Mg₂ScOsO₆ in C2/m | DFT (r2SCAN) | formation energy per atom: -2.45 eV per atom
Cs₂NbHO₃ in Cm | DFT (r2SCAN) | formation energy per atom: -2.02 eV per atom